Calculated properties

Within HSE06, Gd3C (gadolinium carbide) [Immm, #71] is found to have an electronic density of states near the Fermi level (within about 0.2 eV) of 0.607 states/eV per atom, a spin polarization near the Fermi level of 14.82 % and a largest local spin magnetic moment μ_spin of 7.285 μ_B.
Within LDA, CO2 [Pa-3, #205] (at 6 GPa) is found to have a lowest ω_opt(Γ) (< 0 if imaginary) of 120.9 cm-1.